First-principles data

crystal, system, theory, remark, "surface segregation energy E_seg^surf relative to substitution in bulk Mo, solute on the Mo fracture surface (negative if bound) [eV]"
Mn at the coincidence boundary between Mo (110) and Ti (0001), "one solute atom per 1.05 nm², matched at 15:14 surface cells, rotated by 0.4°, Ti strained by 1.4% and -0.6%", r²SCAN, "not checked against measurements; an idealized interface, with no sites tried inside the Ti; the partner has distorted; the host has moments that may be an artifact", -0.62